Hf$_3$S$_5$Se, isolated sheet, in-plane ε$_{xx}$ = ε$_{yy}$ = +0.75% / PBEsol / minimum optical phonon frequency ω$_{min}$ at the Γ point (imaginary modes negative) 51.26 1/cm
AlInLaN$_3$ (space group #156), at the lattice parameters of YAlInN$_3$ / PET-MAD-S 1.6 (machine-learned potential) / minimum optical phonon frequency ω$_{min}$ at the Γ point (imaginary modes negative) 97.74 1/cm
CCrNTi (space group #123) / MACE-MPA-0 (machine-learned potential) / minimum optical phonon frequency ω$_{min}$ at the Γ point (imaginary modes negative) 158.1 1/cm
CoFe$_3$Ga$_2$V$_2$ (space group #160) / MACE-MPA-0 (machine-learned potential) / minimum optical phonon frequency ω$_{min}$ at the Γ point (imaginary modes negative) 138.0 1/cm
RuCoNiAl6 (space group P3m1) / SevenNet-0 (machine-learned potential) / minimum optical phonon frequency ω$_{min}$ at the Γ point (imaginary modes negative) 79.61 1/cm
BiNa$_3$Se$_4$ (space group #217) / PBEsol / minimum optical phonon frequency ω$_{min}$ at the Γ point (imaginary modes negative) 32.04 1/cm
AuLi$_2$P (space group #194), (0001)-plane biaxial strain: -1.2% / PBEsol / minimum optical phonon frequency ω$_{min}$ at the Γ point (imaginary modes negative) 24.73 1/cm
GaPb$_2$ (space group #139) / PBEsol / minimum optical phonon frequency ω$_{min}$ at the Γ point (imaginary modes negative) 35.36 1/cm